Within r2SCAN+D3(BJ), rhombohedral VHf3S8 [R-3m] is found to have an E_f of -1.65 eV/atom.
Within AM05, hexagonal Sn2Ag6Cu [P-62m] (remark: doubtful: it includes the strain energy of another functional's geometry) is found to have an E_f of 0.05 eV/atom.
Nb3CAs [Cmcm] was studied in N12, where its E_f equals -0.75 eV/atom.
Within r2SCAN+D3(BJ), triclinic AuPd3Lu [P-1] (remark: doubtful: it includes the strain energy of another functional's geometry) is found to have an E_f of -0.68 eV/atom.
tetragonal Au4Ge [P4/nbm] was studied in PBEsol+SOC, where its E_f equals 0.06 eV/atom.
Within DFT (r2SCAN), cubic Zr6Y2SO [Fm-3m] is found to have an E_f of -0.94 eV/atom.
Within DFT (PBEsol), rhombohedral CrTi3Ge4 [R-3m] is found to have an E_f of -0.35 eV/atom.
Within PET-OMat-S (machine-learned potential), TiZrCN [P4mm] is found to have an E_f of -1.32 eV/atom.
Within DFT (r2SCAN), orthorhombic ZrGeW2Si2 [Amm2] is found to have an E_f of 0.10 eV/atom.
trigonal Mn3STe2 [P3m1] was studied in DFT (PBEsol), where its E_f equals 0.01 eV/atom.
trigonal Fe3Ti3CN5 [P3m1] was studied in PET-OMat-S (machine-learned potential), where its E_f equals -0.71 eV/atom.
Within SevenNet-l3i5 (machine-learned potential), tetragonal Al3Fe2Ru [P4/mmm] is found to have an E_f of -0.48 eV/atom.